crystal & system & theory & remark & bond dissociation energy D_0 [eV] \\
\hline
H atom loss from gaseous BH2(PH3) to form BH(PH3) & - & B2GP-PLYP-D3(BJ)//ωB97X-D3(BJ) & not checked against measurements & 4.16 \\
gas-phase dissociation Ga(OMe)3 → Ga(OMe)2 + OCH3 & - & ωB97M-V//ωB97X-D3(BJ) & not checked against measurements & 3.64 \\
the gas-phase dissociation TiF4(NMe3) → TiF4 + NMe3 & - & ωB97M-V//ωB97X-D3(BJ) & not checked against measurements & 0.96 \\
FeI(CO)(g) dissociating to FeI(g) and CO(g) & - & CCSD(T)//ωB97X-D3(BJ) & not checked against measurements; a ground state's spin is unsure & 1.70 \\
gas-phase dissociation SiH3(CH2Ph) → SiH3 + CH2Ph & - & r2SCAN-D4//ωB97X-D3(BJ) & not checked against measurements & 2.84 \\
gas-phase dissociation Zr(allyl)Cl3 → ZrCl3 + allyl & - & PBE0-D3(BJ)//ωB97X-D3(BJ) & not checked against measurements & 2.68 \\
Br atom loss from gaseous SeBr4 to form SeBr3 & - & PBE0-D3(BJ)//ωB97X-D3(BJ) & not checked against measurements & 1.26 \\
gas-phase dissociation Sn(CH2Ph)Cl3 → Sn(CH2Ph)Cl2 + Cl & - & B2GP-PLYP-D3(BJ)//ωB97X-D3(BJ) & not checked against measurements & 3.62 \\
F atom loss from gaseous CF3CH2I to form CH2ICF2 & parent molecule: 1,1,1-trifluoro-2-iodoethane & PBE0-D3(BJ)//ωB97X-D3(BJ) & not checked against measurements & 4.99 \\
gas-phase dissociation Co(CO)2(NO)(CNMe) → Co(CO)(NO)(CNMe) + CO & CNMe: methyl isocyanide & ωB97M-V//ωB97X-D3(BJ) & not checked against measurements; spin-contaminated & 1.14 \\
the gas-phase dissociation AlH3(py) → AlH3 + pyridine & py: pyridine & B2GP-PLYP-D3(BJ)//ωB97X-D3(BJ) & not checked against measurements & 1.27 \\
F atom loss from gaseous SO2F2 to form SO2F & - & PBE0-D3(BJ)//ωB97X-D3(BJ) & not checked against measurements & 4.37 \\